* Ti3Pd4P4 [#6]: DFT (r2SCAN) states at the Fermi level per eV per atom of its element (Ti 3d) 0.44, states at the Fermi level per eV per atom of its element (Pd 4d) 0.087, states at the Fermi level per eV per atom of its element (P 3p) 0.070